Formula & Space group & Case & Functional & Remark & Surface energy γ [J m⁻²] \\
\hline
W2GeSi3 & Amm2 & (010) surface, 9.2 Å film & MS2 & doubtful: it includes the strain energy of another functional's geometry & 2.39 \\
CoHfNiSi₂ (100) & I4̄m2, No. 119 & 7.5 Å slab & PBEsol & doubtful: it includes the strain energy of another functional's geometry & 2.55 \\
Ag₂NaS₄Sb (100) & I4̄2m, No. 121 & 6.1 Å slab & PBE+D3(BJ) & doubtful: it includes the strain energy of another functional's geometry & 0.50 \\
Mg₂S₃Zn (112̄0) & P3̄m1, No. 164 & 3.6 Å slab & PBE+D3 & doubtful: it includes the strain energy of another functional's geometry & 0.77 \\
rock-salt AsSn (001) & - & 11.4 Å slab & MACE-MPA-0 (machine-learned potential) & - & 0.30 \\
α-F₂Pb (010) & Pnma, No. 62 & 5.8 Å slab & PBEsol & - & 0.36 \\
ordered CuCl₀.₅I₀.₅ (010) & Pmc2₁, No. 26 & 21.0 Å slab & PBE+D3(BJ) & doubtful: it includes the strain energy of another functional's geometry & 0.19 \\
Ba₂Sb (100) & I4/mmm, No. 139 & 5.3 Å slab & PBE & - & 0.28 \\
zinc-blende BP (110) & - & 4.8 Å slab & PBE & - & 1.97 \\
Pb₃Se₂Te (110) & I4/mmm, No. 139 & 9.3 Å slab & PBEsol & doubtful & 0.22 \\
Fe₂PdPt (100) & I4/mmm, No. 139 & 7.6 Å slab & PBEsol & - & 2.34 \\
ordered Cd₀.₄Zn₀.₆Se₀.₈Te₀.₂ (100) & Imm2, No. 44 & 6.3 Å slab & LDA & doubtful: it includes the strain energy of another functional's geometry & 0.45 \\
Ge₂O₆Ti (001) & C2, No. 5 & 11.7 Å slab & LDA+U & doubtful: it includes the strain energy of another functional's geometry & 0.39 \\
AsIn₃PSb (010) & Cm, No. 8 & 4.4 Å slab & PET-MAD-S 1.6 (machine-learned potential) & - & 0.47 \\
C₂HfNb (010) & Pmmn, No. 59 & 9.1 Å slab & SevenNet-l3i5 (machine-learned potential) & - & 1.83 \\
F₈PdPt (100) & C2, No. 5 & 13.5 Å slab & PET-MAD-S 1.6 (machine-learned potential) & - & 0.61 \\